Calculated properties

Sc2CuAl [Fm-3m]
functional: LDA (VWN)
electronic density of states near the Fermi level (within about 0.4 eV): 0.823 states/eV per atom

Ga3AsSb2 [#44]
functional: PBEsol
cell volume per atom: 27 A^3/atom

beta-quartz GeO2
functional: MACE-MPA-0 (machine-learned potential)
formation energy: -1.7 eV per atom
observed: GeO2 (phase not stated): formation enthalpy -580 kJ/mol (298 K)

PtSSe [#12], 2D form, 2 layers thick
functional: rev-vdW-DF2
calculated electronic band gap: 0.5 eV

SnK2O3 [#62], neutral V_K defect, 24-atom cell, μi = μi(pure element)
functional: SevenNet-0 (machine-learned potential)
E_f: 3.2 eV

CoZr2P [#11]
functional: CHGNet 0.3.0 (machine-learned potential)
cell volume per atom: 17 A^3/atom

(10-10) hexagonal NiSe surface [#194], 6.3 Å slab
functional: r2SCAN
surface energy: 0.5 J/m²

(11-20) NaTlF2 surface [#166], 7.0 Å slab
functional: LDA
electron affinity: 2.2 eV

(110) full-Heusler AlRu2Ti surface, 4.3 Å slab
functional: PBEsol
surface energy: 2.6 J/m²

SrHBr [#129], Cl_Br defect, on 1 of 16 sublattice sites
functional: r2SCAN
ΔE_sub: -0.4 eV

BAlAsBi [R3m]
functional: LDA
cell volume per atom: 21 A^3/atom

WMoO6 [Pm], sheet, 1 layer
functional: PBEsol
remark: doubtful
electron affinity: 7.0 eV